Computed values

We ran r2SCAN+rVV10 on CrSe2 (space group Fd-3m) and found that its volume is 20.8 Å^3/atom.

When Fe2 La1 O6 Pb1 (space group No. 155) is calculated with PET-OMat-S (machine-learned potential), the volume is 12.4 Å^3/atom.